{"formula": "scheelite-type CaZnF4", "xc": "r2SCAN", "electron Fröhlich coupling constant α": 5.19, "Eb of the large electron polaron [meV]": 228.4, "hole Fröhlich coupling constant α": 27.18, "mean longitudinal optical phonon energy ħω_LO [meV]": 41, "high-frequency dielectric constant ε∞ used in the polaron model": 2.27, "static dielectric constant used in the polaron calculation": 12.3}
{"formula": "InBr", "sg": "Cmcm", "xc": "r2SCAN+rVV10", "electron Fröhlich coupling constant α": 1.64, "Eb of the large electron polaron [meV]": 25.8, "hole Fröhlich coupling constant α": 1.83, "Fröhlich polaron binding energy for holes [meV]": 28.9, "mean longitudinal optical phonon energy ħω_LO [meV]": 15, "static dielectric constant used in the polaron calculation": 46.3}